Computed values

DFT-HSE06 run on antiperovskite Sr3SnO finished: formation energy per atom = -1.58 eV atom⁻¹
DFT-r2SCAN run on Ag3 La4 Pd1 [P4/mmm], Ag-site Pt (Pt_Ag) (14-fold site), 1 in 12 finished: energy of substitution = -1.90 eV
DFT-PBEsol run on lutetium tantalate [C2/m], (001) slab, 13.4 Å film finished: VBM depth below vacuum = 7.45 eV
DFT-r2SCAN run on orthorhombic magnesium metasilicate perovskite, O-site C (C_O) (4-fold site), 1 in 24 (remark: doubtful) finished: calculated widest gap in the density of states around E_F = 2.756 eV [observed: undoped MgSiO3 (enstatite, Pbca): band gap = 8.8 eV (300 K, normal-incidence specular reflectance)]
DFT-PBEsol run on Al6 Pd1 Sr2 Zn1 [R-3], Al-site Si (Si_Al), 1 in 24 finished: mean density of states in a window of roughly ±0.4 eV centred on E_F = 0.312 states/eV per atom
DFT-PBEsol run on Cu1 Pt7 [Fm-3m], Pt-site Sb (Sb_Pt) (next to 2 Cu and 10 Pt), 1 in 28 finished: mean density of states in a window of roughly ±0.4 eV centred on E_F = 1.044 states/eV per atom
DFT-PBEsol run on Zn3Cd5Te8 [P1] finished: formation energy per atom = -0.26 eV atom⁻¹
DFT-HSE06 run on Cu4 Pd5 [I4/mmm], (101) slab, 6.7 Å film finished: workfunction = 4.80 eV